Calculated properties

NiMnSeTe (space group P3m1) was studied in PBE, where its magnetic moment equals 0.80 μB/atom.